DFT results

With r²SCAN+rVV10, we obtain for BaS2 (space group I4/mcm) a theoretical least direct gap of 2.05 eV.
Calculations on InZrS2 (space group P6_3/mmc) with r²SCAN yield a volume of 24 Å³ per atom.
With r²SCAN, we obtain for Ba2SmTaO6 (space group C2/m) (remark: 4f moments left out) a net magnetic moment of 0.0 μB per atom.
Calculations on Zn4SbPI2 (space group Pc) with r²SCAN+rVV10 yield a volume of 28 Å³ per atom.
Calculations on GaAlP2S8 (space group P222) with r²SCAN+D4 yield a net magnetic moment of 0.0 μB per atom.
Calculations on Zr3Mo3SiP2 (space group P-62m) with r²SCAN yield a density of 7.40 g/cm³, an energy above competing phases of 13 meV/atom, a cohesive energy of 6.00 eV/atom and a states at Fermi level of 0.54 per eV per atom.
With HSE06, we obtain for RbZn2ScS4 (space group P-3m1) a theoretical least direct gap of 3.29 eV.
With r²SCAN+rVV10, we obtain for Cs3VS4 (space group I-43m) a net magnetic moment of 0.0 μB per atom.